{"compound": "Mn on W's site in free-standing monolayer 2H-WS2", "method": "dielectric-dependent range-separated hybrid r2SCAN", "remark": "such values missed their lab check", "(+/0) donor level above the valence band [eV]": 0.97, "(+/0) donor level below the conduction band [eV]": 1.96, "charge-state transition energy E(+1/0) on the absolute vacuum scale [eV]": -5.46, "(0/-) acceptor level above the valence band [eV]": 1.91, "(0/-) acceptor level below the conduction band [eV]": 1.02, "charge-state transition energy E(0/-1) on the absolute vacuum scale [eV]": -4.52}
{"compound": "amorphous InGaZnO4 of low density (5.53 g/cm³)", "system": "O atom (bonded to 1 In and 2 Ga; to 1 In, 2 Ga and 1 Zn without the defect; 3.49 Å from the defect) at an O vacancy (charge +2; the missing O was bonded to 2 In and 1 Ga; nearest metals In at 2.5 Å, Ga at 3.0 Å, In at 3.0 Å, Zn at 3.1 Å and In at 3.3 Å)", "method": "LAK on r2SCAN geometries", "remark": "such values missed their lab check; a learned potential made the glass", "C_Q(¹⁷O) [MHz]": 3.46}
{"compound": "gas-phase reaction AlHMe2 → AlMe2 + H", "method": "CCSD(T)//PBE0-D3(BJ)", "remark": "not checked against measurements", "BDE_298 [kJ/mol]": 357.2}
{"compound": "1T-HfS2", "space_group": "P-3m1", "system": "interstitial O", "method": "HSE06 hybrid DFT", "distance between O and its nearest neighbor S in the 0 charge state [Å]": 1.74, "distance between O and its nearest neighbor Hf in the -2 charge state [Å]": 1.96}
{"compound": "a-In–Ga–Zn–O with cation ratio In:Ga:Zn = 5:1:3", "system": "O atom (bonded to 3 In at 2.06 to 2.13 Å), defect-free, quenched sample 3", "method": "r2SCAN meta-GGA", "remark": "such values missed their lab check; a learned potential made the glass", "C_Q(¹⁷O) [MHz]": 4.91, "asymmetry parameter of the nuclear quadrupole interaction": 0.11}
{"compound": "monoclinic hafnium(IV) oxide", "system": "Au incorporated on the Hf sublattice (Au_Hf)", "method": "G0W0@r2SCAN + r2SCAN relaxation energies", "remark": "spin-orbit coupling matters here, and is left out; less sure for a partly filled d or f shell; a charge may not be stable; the host's gap may be too narrow; not converged with the cell's size; not checked against measurements", "(-/2-) double acceptor level above the valence band [eV]": 3.28, "(2-/3-) triple acceptor level above the valence band [eV]": 3.41}
{"compound": "gas-phase metathesis RuOF4 + SiH3N(CH3)2 → RuO(N(CH3)2)F3 + SiH3F", "method": "transition-state theory with Eckart tunneling on PW6B95-D3(BJ)//ωB97X-D3(BJ)", "remark": "not checked against measurements; in ωB97M-V at 300 °C it's limited by collisions, so only an upper bound; overstated, as the saddle lies below the reactants", "log10 k at 100 °C (high-pressure limit, k in cm³ molecule⁻¹ s⁻¹)": -9.5, "log10 k at 200 °C (high-pressure limit, k in cm³ molecule⁻¹ s⁻¹)": -9.5, "log10 k at 300 °C (high-pressure limit, k in cm³ molecule⁻¹ s⁻¹)": -9.4, "log10 k at 400 °C (high-pressure limit, k in cm³ molecule⁻¹ s⁻¹)": -9.5}
{"compound": "the reaction 1/2 [RuCl2(CO)3]2(g) + 1/3 B2H6(g) → Ru(s) + 2/3 BCl3(g) + 3 CO(g) + H2(g)", "method": "ωB97M-V with measured sublimation enthalpies", "remark": "this method missed its lab check", "ΔH_rxn(298 K) [eV]": 0.80}
{"compound": "amorphous Ga-Zn oxide (Ga:Zn = 1:1)", "system": "Zn atom (bonded to 4 O; 2.47 Å from the defect) at an O vacancy (charge +2; the missing O was bonded to 1 Ga and 3 Zn; nearest metals Zn at 2.0 Å, Zn at 2.3 Å, Zn at 2.5 Å, Ga at 3.2 Å and Ga at 3.2 Å)", "method": "HSE06 on r2SCAN geometries", "remark": "such values missed their lab check; a learned potential made the glass; includes a lasting rearrangement of the glass", "QCC C_Q for Zn-67 [MHz]": 33.3}
{"compound": "the gas-phase dissociative ionization e⁻ + POCl3 → POCl2⁺ + Cl + 2 e⁻", "method": "r2SCAN-D4//ωB97X-D3(BJ)", "remark": "not checked against measurements", "minimum energy thermochemically required for the reaction at 0 K [eV]": 12.54}
{"compound": "gas-phase dissociative ionization e⁻ + InMe2(dmae) → InMe(dmae)⁺ + CH3 + 2 e⁻", "system": "dmae: 2-dimethylaminoethoxo", "method": "r2SCAN-D4//ωB97X-D3(BJ)", "remark": "not checked against measurements", "minimum energy thermochemically required for the reaction at 0 K [eV]": 8.01}
{"compound": "reaction HCl* + O* → OH* + Cl* on Si-terminated C49-TiSi2(021) (axes a < c < b)", "method": "rev-vdW-DF2", "remark": "this method missed its lab check; the top lies below the separated reactants or products", "reaction barrier referenced to the separately adsorbed reactants [eV]": -0.03}
{"compound": "elementary step C2H5* → CH3* + CH2* on CoAl(110) with mixed Al/Co termination", "method": "harmonic transition-state theory on rev-vdW-DF2", "remark": "this method missed its lab check on barriers", "log10 of the forward rate constant in s⁻¹ at 200 °C": 1.3, "log10 of the forward rate constant in s⁻¹ at 300 °C": 3.4, "log10 of the forward rate constant in s⁻¹ at 400 °C": 4.8, "log10 kb (s⁻¹ per site, unit coverages) at 300 °C": 1.9}
{"compound": "HfCl4 adsorbed on amorphous SiO2 with 2.1 OSiMe3 and 2.1 OH per nm²", "system": "coverage 0.69 per nm², intact", "method": "r2SCAN+rVV10", "remark": "distant slab atoms move, so it may depend on the cell's size; one small patch, and a learned potential made the glass; the surface is metastable, as it has a lower form", "shortest bond from adsorbate Hf to surface O [Å]": 2.28, "largest Δr(Hf–Cl) upon adsorption [Å]": 0.112}
{"compound": "ionizing electron collision that splits a free GaF molecule to give F + Ga⁺ + 2e", "method": "CCSD(T)//ωB97X-D3(BJ)", "remark": "not checked against measurements", "minimum energy thermochemically required for the reaction at 0 K [eV]": 11.97}
{"compound": "V_O with H and F added, near the amorphous Al2O3/amorphous InGaZnO4 interface", "system": "0.7 Å into the amorphous InGaZnO4 from interface 2", "method": "r2SCAN meta-GGA", "remark": "one site in one model; one charge is only metastable; an unsure charge correction; the same calculation in HSE06 missed its lab check", "+2/0 CTL referenced to the VBM of amorphous InGaZnO4 [eV]": 2.59}